With transition-state theory on HSE06-D3(BJ)//r2SCAN+rVV10, we obtain for the reaction O-H* + (O)2AlMe* → (O)3Al* + CH4 (later ligand exchange; following O-H* + AlMe3 → O-AlMe2* + CH4 and then O-H* + O-AlMe2* → (O)2AlMe* + CH4; the grafted Al is bonded to two O and one OH of the surface) on amorphous SiO2 with a surface OH concentration of 4.1 per nm² (A = 1.45 nm² per surface cell) (remark: r2SCAN+rVV10 missed its lab check on barriers; one patch of a glass that a learned potential made) a log10 of the rate constant in s⁻¹ at 100 °C of -0.4, a log10 of the rate constant in s⁻¹ at 200 °C of 2.3, a log10 of the rate constant in s⁻¹ at 300 °C of 4.0 and a log10 of the rate constant in s⁻¹ at 400 °C of 5.3.
Calculations on gaseous AsBr2 with ωB97M-V//PBE0-D3(BJ) yield a multiplicity of the most stable spin state of 2.